Calculated properties

Within r²SCAN, Ag2PdY3 (space group P-3m1, no. 164) (remark: without LO-TO splitting) is found to have a top optical phonon of 153 cm⁻¹.
Within r²SCAN, Ga4As2BiP (space group I-4) (remark: without LO-TO splitting) is found to have a top optical phonon of 329 cm⁻¹.